DFT results

ordered HfTa₀.₅Nb₀.₅CrN₃ (C2)
functional: HSE
remark: doubtful
volume: 10.6 Å³ per atom